[LAK ΔSCF on r2SCAN geometries] amorphous InGaZnO4 (cooled at 270 K/ps), In atom (neighbours O at 2.07, 2.10, 2.16 and 2.17 Å; H at 1.78 Å; nearest metal Zn at 3.14 Å; 1.78 Å from the defect) at an O vacancy holding one H (charge +1; as H on metal; the missing O was bonded to 2 In, 1 Ga and 1 Zn; nearest metals In at 2.0 Å, Zn at 2.2 Å, In at 2.8 Å, Ga at 3.3 Å and Ga at 3.5 Å) (remark: not checked against measurements; a learned potential made the glass; includes a lasting rearrangement of the glass; without the cell's charged background, about 0.2 eV higher per unit of positive charge): ΔE_B(In 3d) with respect to the pristine-film In average = -0.01 eV
[LAK ΔSCF on r2SCAN geometries] glassy In2O3, In atom (neighbours O at 2.08, 2.13, 2.15, 2.18 and 2.20 Å; nearest metal In at 3.25 Å; 2.57 Å from the defect) at interstitial H (charge +1; as a hydroxyl; nearest metals In at 2.6 Å, In at 2.6 Å, In at 2.7 Å, In at 3.1 Å and In at 3.3 Å) (remark: not checked against measurements; a learned potential made the glass; without the cell's charged background, about 0.2 eV higher per unit of positive charge): ΔE_B(In 3d) with respect to the pristine-film In average = 0.11 eV
[r2SCAN ΔSCF] amorphous 2:1:1 indium-gallium-zinc oxide, In atom (neighbours O at 2.10, 2.15, 2.19, 2.38 and 2.56 Å; H at 1.90 Å; nearest metal In at 3.02 Å; 1.9 Å from the defect) at interstitial H (charge -1; as H on metal; nearest metals In at 1.9 Å, In at 2.0 Å, Ga at 3.2 Å, Ga at 3.3 Å and In at 3.3 Å) (remark: not checked against measurements; a learned potential made the glass; usually not the lowest form at this charge; without the cell's charged background, about 0.2 eV higher per unit of positive charge): ΔE_B(In 3d) with respect to the pristine-film In average = 0.31 eV
[HSE06 ΔSCF on r2SCAN geometries] amorphous 3:1:2 indium-gallium-zinc oxide, In atom (with a share of the trapped electrons; neighbours O at 2.13, 2.14 and 2.26 Å; nearest metal Zn at 2.57 Å; 2.4 Å from the defect) at interstitial H (charge -1; as a hydroxyl; nearest metals In at 2.4 Å, In at 2.5 Å, Ga at 2.6 Å, Zn at 2.7 Å and Zn at 2.8 Å) (remark: not checked against measurements; a learned potential made the glass; metals trap two of the electrons, and in HSE06 such forms are almost never as stable as charge +1; without the cell's charged background, about 0.2 eV higher per unit of positive charge): ΔE_B(In 3d) with respect to the pristine-film In average = -0.26 eV